Simulation summary

When Ti5Ta2Mo5 (space group C2/m, #12) is calculated with r²SCAN, the Ti 3d partial density of states at the Fermi level per eV per Ti atom is 1.29, the Ta 5d partial density of states at the Fermi level per eV per Ta atom is 1.05 and the Mo 4d partial density of states at the Fermi level per eV per Mo atom is 0.79.